TaMn4Ga intermetallic (space group F-43m), Ga_Mn[0], pure-element reservoirs, 24-atom supercell | MACE-MPA-0 (machine-learned potential) | formation energy 0.27 eV
zircon-type hafnium silicate, Pd_Si, 1 out of 8 | HISS | computed widest gap near the Fermi level 3.842 eV | computed gap between filled and empty levels 3.530 eV; vs observed: undoped HfSiO4 (amorphous): band gap 6.0 eV
LiSSb (space group P21/m), Se_S, 1 out of 8 | r2SCAN meta-GGA | lattice constant a 4.506 Å | lattice constant b 4.405 Å | lattice constant c 7.198 Å | mean distance from the doped site to its 5 nearest neighbours 2.555 Å | change in volume per atom 1.359 %
palladium tin selenide Pd5SnSe (space group P4/mmm), V_Pd[0] (11-fold site), simulation box of 28 atoms | r2SCAN+rVV10 | density of states within about 0.4 eV of the Fermi level 0.512 states/eV per atom